Computed values

At the LAK on r2SCAN geometries level, an O atom (bonded to 2 In and 1 Ga; 3.69 Å from the defect) at an O vacancy holding one H (charge +1; as H on metal; the missing O was bonded to 3 In; nearest metals In at 1.9 Å, In at 2.1 Å, In at 2.1 Å, Zn at 3.2 Å and Zn at 3.4 Å) in reduced-density amorphous InGaZnO4 (ρ = 4.75 g cm⁻³) (remark: such values missed their lab check; a learned potential made the glass) shows a ¹⁷O quadrupolar coupling constant C_Q of -3.86 MHz.